LaZn₂Ga₂ (I4/mmm) by DFT-PBEsol -> volume 18.9 Å³/atom
NaZnAlS3 (Cc) by DFT-r2SCAN (remark: without LO-TO splitting) -> highest zone-center phonon 470 cm-1
LiMn3Te4 (P-43m) by DFT-r2SCAN -> volume 31.0 Å³/atom
PtSnO4 (Pmn21) by DFT-r2SCAN -> magnetic moment 0.00 μB/atom
Cs₂AgNiO₄ (Amm2), temperature: 300 by DFT-HSE06 -> share of the heat-carrying phonons' scattering that is by four-phonon collisions at 300 K by the Boltzmann equation in HSE06 23.0 %, free path beyond which half of the heat is carried at 300 K by the Boltzmann equation in HSE06 6.4 nm
molybdenum trioxide (Ama2) by r2SCAN+U -> formation energy -1.83 eV/atom [measured: MoO3 (Pnma): formation enthalpy -180 kcal/mol]
AuAlSi2As4 (I-4) by DFT-HSE06 -> computed band gap 1.22 eV
(SOF₃)(BF₄) (R3) by the Bethe-Salpeter equation for an X-ray absorption spectrum (on r2SCAN's bands) -> cross-section at the first peak of the S K edge by the Bethe-Salpeter equation 1.31 Mb
LiCuBe₆Al (I4₁md) by DFT-r2SCAN -> bulk modulus 111 GPa
metaboric acid(110) slab (Pna2₁) by DFT-r2SCAN -> surface energy 0.21 J/m2
MgAs₂(100) slab (I4₁22) by DFT-r2SCAN -> surface energy 0.69 J/m2
CeSn7O16 (Fmmm) by DFT-HSE06 -> formation energy -1.85 eV/atom